Calculated properties

formula	space group	experimental value	theory	E_f [eV per atom]
La2NF	R-3m, No. 166	-	r²SCAN	-2.27
tri-alpha-PbO2-type ZnTa2O6	-	-	r2SCANh	-2.81
MgAl2O4 spinel	-	formation enthalpy = -2299.3 kJ/mol (spinel, 298 K)	r²SCAN	-3.25
VW2MnB4	Imm2, No. 44	-	r²SCAN	-0.55
La3Cu4As4O2	I4/mmm, No. 139	-	r²SCAN	-1.51
Ta5GaSn2	I4/mcm, No. 140	-	r²SCAN	-0.14
YRu2Si2	I4/mmm	-	r²SCAN	-0.97
MgTi2O4	Cc, No. 9	-	r2SCAN+U	-3.03
defect chalcopyrite HgIn2Te4	-	-	r2SCAN+rVV10	-0.38
Sb4Te3	R-3m, No. 166	-	r2SCAN+rVV10	-0.09
Cr5Se6S2	P-3m1	-	r²SCAN	-0.81
Ba3NiO4	R3c	-	r²SCAN	-2.38